First-principles data

1. orthorhombic Cs$_2$HgBr$_4$ in No. 62: r2SCAN+rVV10 minimum Hg–Br interatomic distance 2.60 angstrom, minimum Cs–Br interatomic distance 3.60 angstrom